Computed values

We ran r²SCAN on CoPd5Si2 [P-1] and found that its density is 9.49 g/cm³, its energy above competing phases is 94 meV/atom, its cohesive energy is 4.79 eV/atom and its states at Fermi level is 0.33 per eV per atom. We ran r2SCAN+rVV10 on Mn2Au3 [I4/mmm, tetragonal] and found that its density is 14.21 g/cm³, its cohesive energy is 3.99 eV/atom and its states at Fermi level is 0.264 per eV per atom. When ZrTa2Zn [P4mm] is calculated with r²SCAN, the density is 11.82 g/cm³, the energy above competing phases is 25 meV/atom, the cohesive energy is 5.91 eV/atom and the states at Fermi level is 0.76 per eV per atom. We ran r2SCAN+U on LuCuO3 [P-1, triclinic] and found that its density is 8.03 g/cm³.